Calculated properties

When an antipolar o-ZrO2 (001) film (Pbca, freestanding, 6 cation layers thick) (reference cell for hkl: 10.1 × 5.3 × 5.1 Å, adsorbate loading per face: 2 HF per 53 Å²) is calculated with r2SCAN on r2SCAN+rVV10 geometries (remark: not checked against measurements; the bare film is only metastable), the reaction energy per HF taken up by the bare film (negative if exothermic) is -2.757 eV. When a t-Hf0.5Zr0.5O2 (100) slab in vacuum (P42/nmc, 8 cation layers) (indexed on a 3.6 × 3.6 × 5.2 Å cell, Hf and Zr in alternate planes, with 1 × (3 O replaced by 2 N) on each face per 37 Å² cell) is calculated with r2SCAN+rVV10 (remark: not checked against measurements; the bare film is only metastable; it may have no barrier to the lower form; only metastable), the oxygen-to-nitrogen exchange reaction energy of the bare film with NH3, evolving H2O, per 3 O replaced by 2 N (negative when favoured) is 4.519 eV and the ionization potential change ΔI compared with the bare slab (bulk valence band top to vacuum level, both faces averaged) is -0.89 eV. We ran PBEsol on r2SCAN+rVV10 geometries on a t-HfO2 (112) slab in vacuum (P42/nmc, 8 cation layers) (orientation given for a 3.6 × 3.6 × 5.2 Å bulk cell, each surface with 1 NH in place of 1 O per 36 Å²) (remark: not checked against measurements; the bare film is only metastable; it may have no barrier to the lower form; only metastable) and found that its ΔE per O → NH substitution vs. the bare slab (NH3 in, H2O out, negative if favorable) is 0.591 eV.